r²SCAN predicts that spinel Mg₂GeO₄ has a magnetic moment of 0.00 μB per atom.

r²SCAN gives Fe₆TeO₁₂ [R-3] a lead of parallel spins over the best other order of -274 meV per magnetic atom.